{"formula": "the gas-phase dissociative ionization e⁻ + RhF(OH) → RhF + OH⁺ + 2 e⁻", "xc": "B2GP-PLYP-D3(BJ)//ωB97X-D3(BJ)", "remark": "not checked against measurements", "0 K thermochemical threshold energy [eV]": 16.33}
{"formula": "reaction Ir(MeCp)(chd)* → Ir(cyclo[CH2CHCHCHCHCH])(MeCp)* + H* on Ir(211)", "case": "chd: 1,3-cyclohexadiene", "xc": "harmonic transition-state theory on r2SCAN+rVV10//rev-vdW-DF2", "remark": "the same calculation in rev-vdW-DF2 missed its lab check on barriers; a pose with a barely broken bond is lower; DFT didn't follow the whole path", "log10 kb (s⁻¹ per site, unit coverages) at 300 °C": -9.5}
{"formula": "monoclinic hafnium oxide", "sg": "P2_1/c, monoclinic", "case": "substitutional Zr on the Hf site (Zr_{Hf}), defect charge -1, electron spin 1/2, point symmetry ~C1", "xc": "DD-PBE0 on HSE06 geometries", "integrated spin density summed over all Hf sites [electrons]": 0.25, "integrated spin density summed over all O sites [electrons]": 0.32, "integrated spin density summed over all Zr sites [electrons]": 0.43}
{"formula": "gaseous AuCl⁺", "case": "cation of: gold monochloride", "xc": "ωB97M-V//ωB97X-D3(BJ)", "ground state multiplicity M": 2}